DFT results

Crystal & Case & Method & Remark & Electronic free energy relative to AbBcBbA BcCaCcB stacking with 3×10¹³ electrons per cm² [meV per unit cell] \\
\hline
parallel bilayer of MoSi2N4 midway between AbBcBbA BcCaCcB and AbBcBbA CaAbAaC stacking & stacking listed bottom to top, anions in uppercase, symmetric dual-gate doping, electronic temperature 300 K, fixed atomic positions & rev-vdW-DF2 & not checked against measurements & 11.40 \\